Computed values

At the revTPSS level, TiHf<sub>2</sub>NbO<sub>8</sub> (space group Cm) (remark: doubtful: it includes the strain energy of another functional's geometry) shows a formation energy of -3.0 eV/atom. At the r2SCAN level, Ta4InC2As (space group P-6m2) shows a formation energy of -0.6 eV/atom. At the LDA level, VCr<sub>7</sub> (space group I4/mmm) (remark: doubtful: it includes the strain energy of another functional's geometry) shows a formation energy of 0.0 eV/atom. According to RPA@r²SCAN, YO2 (space group P42/mnm) has a formation energy of -2.7 eV/atom. At the BEEF-vdW level, Au4Sn3Sb (space group I4/mmm) (remark: doubtful: it includes the strain energy of another functional's geometry) shows a formation energy of -0.1 eV/atom. At the vdW-DF-cx level, CaMgV<sub>4</sub>O<sub>10</sub> (space group Amm2) (remark: doubtful: it includes the strain energy of another functional's geometry) shows a formation energy of -2.7 eV/atom. According to SCAN, BaCu<sub>2</sub>SiTe<sub>4</sub> (space group I222) (remark: doubtful: it includes the strain energy of another functional's geometry) has a formation energy of -0.5 eV/atom. At the PET-OMat-S (machine-learned potential) level, B<sub>4</sub>Al<sub>3</sub>Sb<sub>4</sub>As<sub>3</sub> (space group Imm2) shows a formation energy of 0.2 eV/atom. At the TM level, TaRhCoZn (space group F-43m) (remark: doubtful: it includes the strain energy of another functional's geometry) shows a formation energy of -0.4 eV/atom. At the PBEsol level, Ag<sub>2</sub>ZnSiSSe<sub>3</sub> (space group Cc) shows a formation energy of -0.4 eV/atom. According to r2SCAN, Zr<sub>3</sub>Ti<sub>3</sub>Sn<sub>2</sub>Si (space group P-62m) has a formation energy of -0.7 eV/atom. According to SevenNet-l3i5 (machine-learned potential), Hf<sub>4</sub>Pt<sub>3</sub>Au (space group Pm) has a formation energy of -1.0 eV/atom. According to SevenNet-l3i5 (machine-learned potential), Mg<sub>3</sub>LaPr<sub>2</sub>Ag<sub>3</sub> (space group Amm2) has a formation energy of -0.3 eV/atom. According to PBEsol, BaLaFeTaO<sub>6</sub> (space group I-4) has a formation energy of -2.8 eV/atom. At the r2SCAN level, BeHgCdS<sub>3</sub> (space group Imm2) shows a formation energy of -0.7 eV/atom. According to SevenNet-0 (machine-learned potential), VZrPtSe<sub>6</sub> (space group P3m1) (remark: doubtful: it includes the strain energy of another functional's geometry) has a formation energy of -0.8 eV/atom.